Computed values

Task: estimate the r2SCAN meta-GGA result for an O atom (bonded to 2 In and 2 Zn; 3.80 Å from the defect) at interstitial H (charge -1; as H on metal; nearest metals In at 1.9 Å, Zn at 2.0 Å, In at 2.2 Å, In at 3.0 Å and In at 3.4 Å) in amorphous indium zinc oxide with an atomic In:Zn ratio of 1:1 (remark: such values missed their lab check; a learned potential made the glass; usually not the lowest form at this charge; includes a lasting rearrangement of the glass).
Answer: C_Q (e²qQ/h) of ¹⁷O -2.14 MHz and asymmetry parameter of the nuclear quadrupole interaction 0.33

Task: estimate the r2SCAN meta-GGA result for an O atom (bonded to 1 In and 2 Ga; 3.16 Å from the defect) at an O vacancy (charge +2; the missing O was bonded to 1 In and 2 Ga; nearest metals In at 2.2 Å, Ga at 2.4 Å, Ga at 3.2 Å, In at 3.7 Å and Ga at 3.8 Å) in amorphous In-Ga-Zn-O (In:Ga:Zn = 3:2:1) (remark: such values missed their lab check; a learned potential made the glass).
Answer: C_Q (e²qQ/h) of ¹⁷O 3.79 MHz and asymmetry parameter of the nuclear quadrupole interaction 0.45